Simulation summary

| Compound | Space group | Case | Functional | Remark | ⁹¹Zr dipolar hyperfine term T (A∥ = a_iso + 2T) [MHz] |
|---|---|---|---|---|---|
| monoclinic ZrO2 | P21/c | Nb on Zr's site next to Sc on Zr's site, charge +1, spin 1/2, about C1 symmetry, nucleus: Zr with 7 O at 2.04 to 2.27 Å, 2.18 Å from the atom with the most spin | DD-PBE0 on HSE06 geometries | a lower, rearranged state exists; the isotropic part lacks core polarization | 0.44 |
| ordered Hf0.5Zr0.5O2 | Pc | W_{Hf}, polar orthorhombic phase, Hf and Zr in alternate (001) planes, charge -1, spin 3/2, about C1 symmetry, nucleus: Zr with 7 O at 2.05 to 2.24 Å, 3.41 Å from the atom with the most spin | r²SCAN on HSE06 geometries | hardly checked against measurements for such a metal; the isotropic part lacks core polarization; in a test radical the isotropic part was over 25% off the all-electron value | 0.27 |